HSE06 gives SrIn2O4 (Pnma) (temperature: 300) a BTE-calculated κ_latt in the direction of easiest heat flow at 300 K (DFT-HSE06) of 9.59 W m-1 K-1, an average lattice thermal conductivity without isotope scattering at 300 K from the Boltzmann transport equation using HSE06 of 6.43 W m-1 K-1, a HSE06-BTE ratio of four-phonon to total scattering for heat-conducting modes at T = 300 K of 4.6 %, a thermal-conductivity-weighted median phonon mean free path at 300 K from HSE06 BTE calculations of 30.8 nm, a κL along a at 300 K (HSE06, BTE) of 5.06 W m-1 K-1 and a κL along b at 300 K (BTE, HSE06) of 9.59 W m-1 K-1.